Calculated properties

Within DD-PBE0 on HSE06 geometries, a magnesium–boron defect pair (Mg_C–B_C) in cubic C (Fd-3m, no. 227) (charge +1, spin 1, about C3v symmetry, nucleus: C with 3 C at 1.48 to 1.50 Å and 1 Mg at 1.92 Å, with the most spin, mean of 3 alike) is found to have an isotropic ¹³C hyperfine coupling a of 34.1 MHz, an axial ¹³C hyperfine coupling b (A∥ = a + 2b) of 24.5 MHz and a net spin on the atom (in its Voronoi cell) of 0.404 electrons.
Within r²SCAN on HSE06 geometries, Pd on Si's site in 4H-SiC (P63mc) (4H polytype, charge -2, spin 1, on the hexagonal site of Si, about C3v symmetry, nucleus: C with 4 Si at 1.87 to 1.90 Å, 4.77 Å from the atom with the most spin, mean of 6 alike) (remark: the ground state is unsure; in a test radical the isotropic part was over 25% off the all-electron value) is found to have an isotropic ¹³C hyperfine coupling a of 10.0 MHz and an axial ¹³C hyperfine coupling b (A∥ = a + 2b) of 1.58 MHz.